Simulation summary

Q: What does r2SCAN meta-GGA give for ZrVF6 (Fm-3m)?
A: The modulus of rigidity (G) is 36 GPa and the elastic modulus (E) is 94 GPa.

Q: What does r2SCAN+rVV10 give for HgBeS2 (I-42d)?
A: The theoretical density is 5.98 g/cm3, the energy relative to the most stable decomposition products is 41 meV per atom and the cohesive energy Ec is 3.38 eV atom⁻¹.

Task: estimate the Eliashberg theory (on r2SCAN's linear response, with PBEsol's spin-orbit correction) result for Ru1 Ta4 W3 (Pmmm).
Answer: Sommerfeld coefficient γ (r2SCAN, SOC-corrected where applicable) 9.50 mJ/(mol K²), anisotropic Eliashberg Tc with the r2SCAN functional (incl. SOC correction, if any) 0.0 K, λe-ph 0.223, Tc from the isotropic Eliashberg equations using r2SCAN with any SOC correction applied 0.0 K, product λ⟨ω²⟩ of EPC constant and mean square phonon frequency in r2SCAN, with any SOC correction 85 meV² and ωln 17.9 meV

Q: What does r2SCAN meta-GGA give for NdPd2O4 (I41/a)?
A: The E_form is -1.75 eV atom⁻¹.

Task: estimate the PBEsol, with HSE06's band energies result for calcite-type gallium orthoborate (carriers: electrons).
Answer: acoustic-mode share of the resistance to electron transport, to the nearest 5 percent 5 % and m*_DOS (electrons, HSE06 bands) 0.67 m₀

Task: estimate the r2SCAN meta-GGA result for Cu2 S2 Se2 Si1 Zn1 (Pmn21).
Answer: hydrostatic piezoelectric strain constant 0.5 pC/N, minimum principal piezoelectric strain coefficient for a field along the polar axis -0.65 pC/N, largest shear piezoelectric strain constant 1.9 pC/N and maximum thickness-shear electromechanical coupling coefficient k² 0.2 %

Task: estimate the r2SCAN meta-GGA result for Mn2 Ni1 Te4 (Fd-3m).
Answer: net magnetization 0.89 μ_B/atom

Task: estimate the r2SCAN meta-GGA result for Au2 Ba1 Sn2 (P4/nmm).
Answer: theoretical density 9.70 g/cm3, energy relative to the most stable decomposition products -36 meV per atom, cohesive energy Ec 3.72 eV atom⁻¹ and total density of states (TDOS) at EF 0.43 per eV per atom